wurtzite GaN, pair made of cadmium on the gallium site and cadmium on the gallium site, charge -1, spin 1/2, about Cs symmetry, nucleus: Cd with 4 N at 2.15 to 2.19 Å, part of the defect, 2.19 Å from the atom with the most spin, the lower in isotropic coupling's size of 2 such by HSE06 (remark: the isotropic part lacks core polarization) → smallest-magnitude eigenvalue of the ¹¹¹Cd hyperfine tensor A 195 MHz, ¹¹¹Cd principal hyperfine coupling of intermediate magnitude 276 MHz, cadmium-111 principal hyperfine constant largest in magnitude 277 MHz
silicon (100) surface in the 2×1 reconstruction with one fluorine atom bonded to each dimer atom, surface F atom (bonded to Si, and to Al of the adsorbate; 0.1 Å above the adsorbate-free surface's top heavy atom) beside reacted AlEt3 (split into C4H10AlF (with F from the slab, on F) and C2H5 (on Si)), surface coverage 0.85 nm⁻² by r2SCAN on r2SCAN+rVV10 geometries (remark: other products may be lower) → Bader atomic charge q(F) in the electronic ground state -0.90 e, Bader charge on F in the core-hole state, including the charge of the hole -0.12 e
h-BN (P6$_{3}$/mmc), pair made of carbon on the nitrogen site and aluminum on the boron site, +1 charge state, lattice parameters fixed at experimental values by r2SCAN (remark: such values missed their lab check) → ΔE$_{B}$(N 1s) relative to the perfect crystal (initial state, mean of 2 atoms 1.9 Å from the defect centre) 0.12 eV, nitrogen 1s initial-state chemical shift in binding energy, referenced to the perfect lattice and averaged over the 2 atoms in the lower-valued of 2 distinct sets lying 2.8 Å from the centre of the defect 0.74 eV, initial-state ΔE$_{B}$(N 1s) w.r.t. perfect crystal (one atom at r = 2.8 Å from defect center, higher-valued of 2 site types at this r) 2.37 eV, ΔE$_{B}$(N 1s) relative to the perfect crystal (initial state, mean of 2 atoms 3.4 Å from the defect centre) 1.12 eV, ΔE$_{B}$(N 1s) relative to the perfect crystal (initial state, mean of 2 atoms 3.6 Å from the defect centre) 1.08 eV
monoclinic-phase HfO$_{2}$(-111) without adsorbates, one impact of a neutral 50 eV Ar atom, incident at 75° from the normal, on a line that passes 0.52 Å from O at the top and 1.84 Å from Hf 0.9 Å below the top, slab at 0 K by RPBE on r2SCAN geometries (remark: not checked against measurements; one trajectory, not a mean; too near zero to tell its sign) → E(relaxed slab) + E(departed species at rest) − E(initial slab) − E(free projectile) -0.03 eV
amorphous multicomponent oxide with In, Ga and Zn cations in a mole ratio of 1:3:2, Zn atom (with a share of the trapped electrons; neighbours O at 2.03, 2.10 and 2.16 Å; nearest metal Ga at 2.45 Å; 1.16 Å from the defect) at an O vacancy (charge 0; the missing O was bonded to 1 Ga and 3 Zn; nearest metals Zn at 1.2 Å, Ga at 1.4 Å, Zn at 3.0 Å, Zn at 3.2 Å and Ga at 3.2 Å) by r2SCAN (remark: such values missed their lab check; a learned potential made the glass; includes a lasting rearrangement of the glass) → ⁶⁷Zn NMR quadrupolar coupling parameter C_Q -23.4 MHz, asymmetry η$_{Q}$ of the quadrupole coupling tensor 0.65
AlH(CH$_{3}$) on NiAl(110) with mixed Al/Ni termination and a Me-amd precoverage of 3.0 per nm², 1.64 nm² cell, Me-amd: N,N'-dimethylacetamidinate by rev-vdW-DF2 (remark: this method missed its lab check on clean surfaces; the clean surface's cell may differ in width) → ΔΔE_ads vs. clean surface (positive = weaker binding) 0.07 eV
the aqueous equilibrium [Ru(C2H3O2)2(H2O)4]⁺ + C2H3O2⁻ ⇌ [Ru(C2H3O2)3(H2O)3] + H2O, ligand, in any protonation state: acetate by LC-ωPBE-D3(BJ)/SMD//B3LYP-D4 with no outer waters (remark: the same calculation in ωB97M-V/SMD missed its lab check; the method's mean absolute error on like measurements is 10.4 log units) → common logarithm of the equilibrium binding constant at 25 °C 10.7
amorphous Si2N2O, reaction Si-N + CH3OH → Si-OCH3 + H-N of one molecule with one Si-N bond, at one 1.75 Å bond picked as typical, with the attacked Si bonded to 1 O and 3 N, and the leaving N to 3 Si at angles of 87° and 134° to the bond, at the transition state by r2SCAN+rVV10 (remark: a learned potential made the glass; other bonds change too; the attacked bond doesn't fully break) → imaginary-mode wavenumber with the rest of the host held rigid 1466 1/cm, distance of the departing nitrogen atom from the attacked silicon atom 1.88 Å, Si(attacked)–O(molecule) distance 1.87 Å, separation of the migrating hydrogen from the molecule-derived oxygen 1.29 Å, r(leaving N···transferred H) 1.37 Å
single-layer WSe$_{2}$ nanosheet, one impact of a neutral 25 eV Kr atom, along the surface normal, aim point offset 0.1 Å from the uppermost W atom, line of flight 1.84 Å from a top-layer Se and 1.87 Å from a second top-layer Se, substrate at 0 K, depths positive below the host's highest atom, negative above by r2SCAN molecular dynamics (remark: one trajectory, not a mean) → kinetic energy of the target slab 689.7 fs into the simulation 8.35 eV
cubic Ir (Fm-3m), Ar at a vacancy trap site, Ar with 12 Ir in its coordination shell, energy to create the vacancy included, uptake from Ar gas by RPBE on rescaled r2SCAN geometries (remark: not checked against measurements) → E$_{sol}$ (no ZPE) 8.49 eV, solution energy including r2SCAN zero-point energy 8.53 eV
reaction MoHCp(CO)3* → MoCp(CO)3* + H* on Mo(110) precovered with 9.1 NH per nm², supercell area of 1.75 nm² by r2SCAN+rVV10//rev-vdW-DF2 (remark: the same calculation in rev-vdW-DF2 missed its lab check on clean surfaces' barriers; the layer has a lower arrangement that the search missed; no saddle was found on the path) → highest energy on the proposed pathway, relative to the vapour-phase reactant -4.59 eV, change in peak energy of the proposed reaction pathway from the clean surface, both referenced to the gas phase 1.38 eV
isolated Sn adatom at the B-type step (triangular microfacet) on Au(111) by transition-state theory on PBEsol with r2SCAN+rVV10's prefactor (remark: the same calculation in r2SCAN+rVV10 missed its lab check on barriers; only a scale, as the barrier is under 3 kT) → adatom jump rate per path on the terrace at 250 °C 1.7e+11 s⁻¹, adatom jump rate per path on the terrace at 400 °C 2.8e+11 s⁻¹